Within DFT-r2SCAN, ordered LaW₂Si₀.₅Ge₁.₅C (I4mm) (-1.6% uniaxial strain along [110]) is found to have a strain averaged over the two transverse directions of 0.348 %.
AgNaF₆ (R3̄) (+1% uniaxial strain along [1-100]) was studied in DFT-r2SCAN, where its strain averaged over the two transverse directions equals -0.305 %.
Within DFT-r2SCAN, 2H-carborundum (P6₃mc) (-0.8% uniaxial strain along [1-100]) is found to have a strain averaged over the two transverse directions of 0.105 %.
Within DFT-PBEsol, magnesium germanium nitride (R3̄m) (+0.5% uniaxial strain along [11-20]) is found to have a strain averaged over the two transverse directions of -0.094 %.
anti-CdI2-type dititanium monoxide (+1% uniaxial strain along [1-100]) was studied in DFT-r2SCAN, where its strain averaged over the two transverse directions equals -0.234 %.
Within DFT-r2SCAN, hexagonal cadmium monosulfide (+2% uniaxial strain along [0001]) is found to have a strain averaged over the two transverse directions of -0.647 %.
Within HSE06+D3, TeAsCl (P6₃mc) (-2.4% uniaxial strain along [1-100]) is found to have a strain averaged over the two transverse directions of 0.645 %.
ordered Mg₀.₅Cd₀.₅S (R3m) (+0.5% uniaxial strain along [0001]) was studied in DFT-r2SCAN, where its strain averaged over the two transverse directions equals -0.149 %.